{"formula": "ordered Cd0.5Zn0.5Te", "sg": "R3m", "case": "substitutional holmium on the cadmium site", "xc": "r2SCAN+rVV10 with HSE06 band edges", "remark": "4f levels left out", "donor ionization energy (+/0) [eV]": 0.02}